Simulation summary

Formula  Symmetry  System  Functional  Work function Φ [eV]
SnSiTe  P4/nmm, No. 129  two-dimensional structure, 2 layers  PBE  5.03
RuNi7Si4  C2/m  (100) surface, 15.2 Å film  PBE  4.35